{"compound": "the gas-phase ion-pair formation e⁻ + MoCpH(CO)2 → MoCpH(CO)⁻ + CO⁺ + e⁻", "method": "B2GP-PLYP-D3(BJ)//ωB97X-D3(BJ)", "remark": "not checked against measurements; a ground state's spin is unsure", "thermodynamic energy threshold E_thr at 0 K [eV]": 14.83}
{"compound": "dissociative electron attachment to gas-phase InCl(PH3) yielding In(PH3)⁻ + Cl", "method": "PBE0-D3(BJ)//ωB97X-D3(BJ)", "remark": "not checked against measurements", "thermodynamic energy threshold E_thr at 0 K [eV]": 3.99}
{"compound": "O⁻ production by DEA to gas-phase TeOCl2 with TeCl2 as the neutral fragment", "method": "CCSD(T)//ωB97X-D3(BJ)", "remark": "not checked against measurements", "thermodynamic energy threshold E_thr at 0 K [eV]": 2.38}
{"compound": "electron-impact fragmentation of InFCl2 gas into the cation InFCl⁺ and the atomic anion Cl⁻", "method": "PBE0-D3(BJ)//ωB97X-D3(BJ)", "remark": "not checked against measurements", "thermodynamic energy threshold E_thr at 0 K [eV]": 8.58}
{"compound": "gas-phase dissociative ionization e⁻ + GeMe(OMe) → GeMe⁺ + OCH3 + 2 e⁻", "method": "ωB97M-V//ωB97X-D3(BJ)", "remark": "not checked against measurements", "thermodynamic energy threshold E_thr at 0 K [eV]": 10.71}
{"compound": "the gas-phase dissociative ionization e⁻ + Ti(C5Me5) → Ti + C5Me5⁺ + 2 e⁻", "method": "r²SCAN-D4//ωB97X-D3(BJ)", "remark": "not checked against measurements; a ground state's spin is unsure", "thermodynamic energy threshold E_thr at 0 K [eV]": 10.43}
{"compound": "AlBr3⁻ + CO⁺ ion-pair channel of gas-phase AlBr3(CO) under electron impact", "method": "CCSD(T)//ωB97X-D3(BJ)", "remark": "not checked against measurements", "thermodynamic energy threshold E_thr at 0 K [eV]": 12.92}
{"compound": "the gas-phase ion-pair formation e⁻ + SiCl2(NMe2)2 → SiCl(NMe2)2⁺ + Cl⁻ + e⁻", "method": "B2GP-PLYP-D3(BJ)//ωB97X-D3(BJ)", "remark": "not checked against measurements", "thermodynamic energy threshold E_thr at 0 K [eV]": 7.07}
{"compound": "the gas-phase dissociative ionization e⁻ + Fe(C2Me2)(CO)3 → Fe(C2Me2)(CO)2 + CO⁺ + 2 e⁻", "system": "C2Me2: 2-butyne", "method": "r²SCAN-D4//ωB97X-D3(BJ)", "remark": "not checked against measurements; the double hybrid and the other functionals disagree", "thermodynamic energy threshold E_thr at 0 K [eV]": 15.72}
{"compound": "gas-phase dissociative ionization e⁻ + Ge(CH2SiMe3)Cl3 → Ge(CH2SiMe3)Cl2⁺ + Cl + 2 e⁻", "method": "r²SCAN-D4//ωB97X-D3(BJ)", "remark": "not checked against measurements", "thermodynamic energy threshold E_thr at 0 K [eV]": 11.11}
{"compound": "gas-phase dissociative ionization e⁻ + SiF3(OEt) → SiF2(OEt) + F⁺ + 2 e⁻", "method": "r²SCAN-D4//ωB97X-D3(BJ)", "remark": "not checked against measurements", "thermodynamic energy threshold E_thr at 0 K [eV]": 24.39}
{"compound": "gas-phase EI fragmentation pathway TaHF + e⁻ → TaH + F⁺ + 2e⁻", "method": "PBE0-D3(BJ)//ωB97X-D3(BJ)", "remark": "not checked against measurements; includes a large, rough spin-orbit shift; a ground state's spin is unsure", "thermodynamic energy threshold E_thr at 0 K [eV]": 23.91}
{"compound": "gas-phase EI fragmentation pathway ZrClBr2 + e⁻ → ZrBr2 + Cl⁺ + 2e⁻", "method": "B2GP-PLYP-D3(BJ)//ωB97X-D3(BJ)", "remark": "not checked against measurements", "thermodynamic energy threshold E_thr at 0 K [eV]": 18.15}
{"compound": "O⁻ production by DEA to gas-phase ZrOI2 with ZrI2 as the neutral fragment", "method": "ωB97M-V//ωB97X-D3(BJ)", "remark": "not checked against measurements", "thermodynamic energy threshold E_thr at 0 K [eV]": 6.10}
{"compound": "gas-phase dissociative electron attachment e⁻ + HfCl3(OtBu) → HfCl3⁻ + OtBu", "method": "PBE0-D3(BJ)//ωB97X-D3(BJ)", "remark": "not checked against measurements", "thermodynamic energy threshold E_thr at 0 K [eV]": 4.17}
{"compound": "gas-phase DEA pathway of GaF(OH)2 with GaF(OH)⁻ as the ionic fragment and OH as the neutral fragment", "method": "r²SCAN-D4//ωB97X-D3(BJ)", "remark": "not checked against measurements", "thermodynamic energy threshold E_thr at 0 K [eV]": 1.75}